{"compound": "Zr2Sn", "space_group": "P63/mmc", "system": "Mo_Zr defect (11-fold site), site fraction 1/24", "method": "DFT-HSE06", "substitution energy E_sub [eV]": 2.0}
{"compound": "La3YPt8", "space_group": "Cm", "system": "Ni_Pt defect (site 1 of 4), site fraction 1/24", "method": "DFT-HSE06", "substitution energy E_sub [eV]": 1.1}
{"compound": "PuRh3", "space_group": "Pm-3m", "system": "Ni_Rh defect, site fraction 1/24", "method": "DFT-PBEsol", "remark": "doubtful: the cells may be in different spin or electronic states, so their differences needn't come from the stated change", "substitution energy E_sub [eV]": -8.0}
{"compound": "TiTaO4", "space_group": "Cmm2", "system": "Sn substituting for Ti (site 2 of 3), 1 in 6", "method": "DFT-r2SCAN", "substitution energy E_sub [eV]": 5.3}